First-principles data

r²SCAN+rVV10 run on triclinic ZnGa₂TeSe₃ (P1, no. 1) finished: single-axis rms displacement u_rms (Zn, 0 K) = 0.049 angstrom, single-axis rms displacement u_rms (Ga, 0 K) = 0.044 angstrom, single-axis rms displacement u_rms (Te, 0 K) = 0.039 angstrom, single-axis rms displacement u_rms (Se, 0 K) = 0.043 angstrom
r²SCAN with HSE06 band edges run on monoclinic BiSb₃O₉ (P2₁/m, no. 11), Sn dopant on a Bi site (Sn_Bi), equilibrated with the crystal's decomposition phases finished: defect formation energy at the valence band maximum (q = +1) = -0.31 eV
r²SCAN with spin–orbit coupling run on ZrFeCo (Imma) finished: anisotropy constant K = 0.57 MJ/m³, anisotropy energy E_ani = 0.077 meV per magnetic atom, μ₀H_a = 1.9 T, κ (magnetic hardness) = 1.13, theoretical maximum energy product = 112 kJ/m³
r²SCAN run on tetragonal Y₂IrPtC (P4/mmm, no. 123), Ir-193 Mossbauer data finished: quadrupole splitting (QS) at the Ir site = -12.05 mm/s, principal EFG component V_zz at the Ir site = -78.2 ×10²¹ V/m², EFG asymmetry parameter η at the Ir site = 0.00
r²SCAN run on tetragonal Sc₂Mg₂AuCd₃ (P4̄m2, no. 115), Au-197 Mossbauer data finished: quadrupole splitting (QS) at the Au site = -0.08 mm/s
r²SCAN run on Cu3Ti3NbO12 (R-3) finished: calculated energy band gap = 0.00 eV
r²SCAN run on orthorhombic NbPdPt (Imm2, no. 44) finished: principal EFG component V_zz at the Pt site = 9.13 ×10²¹ V/m², EFG asymmetry parameter η at the Pt site = 0.17
r²SCAN with spin–orbit coupling run on orthorhombic ScNiRhPt (Pmmm, no. 47) finished: orbital moment μ_L of Rh for b-axis magnetisation = 0.028 μB
r²SCAN+rVV10 shifted to the HSE06 gap run on tetragonal K₂AuCl₄ (P4/mmm, no. 123) finished: n at 589 nm = 0.72
r²SCAN+rVV10 run on hexagonal Ba₅Sb₃ (P6₃/mcm, no. 193) finished: mean atomic volume = 42.4 A^3/atom
r²SCAN run on tetragonal Ti₂RuIr (P4/mmm, no. 123) finished: principal EFG component V_zz at the Ir site = 8.97 ×10²¹ V/m², EFG asymmetry parameter η at the Ir site = 0.00, Ir quadrupolar coupling constant C_Q (absolute value) = 177 MHz, highest Ir NQR frequency = 88.5 MHz
r²SCAN+rVV10 with HSE06 band edges run on hexagonal WN(101̄2) on top of tetragonal Pb₂ZrTiO₆(110) [perovskite (100)] (remark: this method failed a lab check: a barrier's change between two metals on one substrate) finished: E_c − E_F at the interface = 0.26 eV, E_F − E_v at the interface = 2.85 eV
r²SCAN+rVV10 with HSE06 band edges run on Fe2P-type Pd₂Si(101̄0) on top of cubic AlAs(110) (remark: this method failed a lab check: a barrier's change between two metals on one substrate) finished: E_c − E_F at the interface = 0.94 eV, E_F − E_v at the interface = 1.04 eV
r²SCAN with HSE06 band edges run on rhombohedral Sr₇Hf(BO₃)₆ (R3̄, no. 148), Ni dopant on a Hf site (Ni_Hf) (remark: further charges may be stable) finished: trap depth E_c − E_t (−3/−4) = 0.12 eV
r²SCAN with spin–orbit coupling run on monoclinic NiVSe₄ (P2/m, no. 10) finished: anisotropy constant K = 0.15 MJ/m³, anisotropy energy E_ani = 0.056 meV per magnetic atom
HSE06 with spin–orbit coupling run on hexagonal LaInO₃ (P6₃/mmc, no. 194), holes in the valence band finished: maximum PF/τ at 900 K = 62 ×10¹⁰ W/(m K² s)
r²SCAN run on orthorhombic ScRu₃Al₂ (Cmmm, no. 65) finished: ħω of the lowest plasmon = 17.57 eV
r²SCAN with HSE06 band edges run on tetragonal YCuOSe (P4/nmm, no. 129), vanadium dopant on a Cu site finished: trap depth E_c − E_t (−1/−2) = 0.09 eV
r²SCAN with HSE06 band edges run on orthorhombic MgSnN₂ (Pna2₁, no. 33), N-on-Sn antisite (N_Sn), equilibrated with the crystal's decomposition phases finished: defect formation energy at the valence band maximum (q = +2) = 4.19 eV
G0W0 from PBE run on KV2O4(IO3)3 (Ima2), on the r2SCAN structure finished: calculated energy band gap = 3.13 eV
r²SCAN with spin–orbit coupling run on monoclinic Sc₂GeO₅ (C2/c, no. 15), negative charge carriers (e⁻) finished: maximum PF/τ at 300 K = 6.6 ×10¹⁰ W/(m K² s), maximum PF/τ at 900 K = 13 ×10¹⁰ W/(m K² s)
GGA-PBEsol run on cubic EuTl₃ (Pm3̄m, no. 221) finished: current-weighted MFP at 300 K = 6.5 nm, abs((j_↑ − j_↓)/(j_↑ + j_↓)) = 0.0 %
r²SCAN+rVV10 run on Sr6IrCu (C2/m), 193Ir Mössbauer spectrum finished: quadrupole splitting (QS) at the Ir site = 0.21 mm/s, principal EFG component V_zz at the Ir site = 1.31 ×10²¹ V/m², EFG asymmetry parameter η at the Ir site = 0.35
r²SCAN+rVV10 run on monoclinic Ce₄C₂I₂Br₃ (C2/m, no. 12) finished: ΔE_hull = 5 meV per atom
r²SCAN with HSE06 band edges run on wolframite-type ScNbO4 (P2/c), Nb on Sc's site, in the growth that favours it most finished: defect formation energy with E_F halfway between the VBM and CBM = -2.40 eV
r²SCAN run on Mn6RuIr (P4/m), 193Ir Mössbauer spectrum finished: quadrupole splitting (QS) at the Ir site = 0.16 mm/s, principal EFG component V_zz at the Ir site = 1.06 ×10²¹ V/m², EFG asymmetry parameter η at the Ir site = 0.00
r²SCAN with HSE06 band edges run on rhombohedral ZnInGaO₄ (R3m, no. 160), W dopant on a Zn site (W_Zn), in the growth environment that most promotes this defect (remark: further charges may be stable) finished: defect formation energy with E_F halfway between the VBM and CBM = -2.74 eV
r²SCAN run on tetragonal Ca₅AuGa₂ (I4/mcm, no. 140) finished: principal EFG component V_zz at the Au site = -8.30 ×10²¹ V/m², EFG asymmetry parameter η at the Au site = 0.00, Au quadrupolar coupling constant C_Q (absolute value) = 110 MHz, highest Au NQR frequency = 54.9 MHz
r²SCAN+rVV10 shifted to the HSE06 gap run on monoclinic CeS₂Br₂ (C2/m, no. 12) finished: direct-transition absorption coefficient α(589 nm) = 13 per μm
HSE06 run on α-ZnP₂O₆, Zn monovacancy (V_Zn) (remark: further charges may be stable) finished: trap level E_t − E_v (+2/0) = 1.30 eV, trap depth E_c − E_t (+2/0) = 5.78 eV, trap level E_t − E_v (0/−2) = 1.76 eV, trap depth E_c − E_t (0/−2) = 5.32 eV
r²SCAN run on hexagonal Sr₂Au₆Ge₃ (P6̄2m, no. 189) finished: elastic anisotropy index Aᵁ = 5.1
r²SCAN run on monoclinic In₃AlN₄ (Cm, no. 8) finished: hole polaron effective mass = 1.3 m₀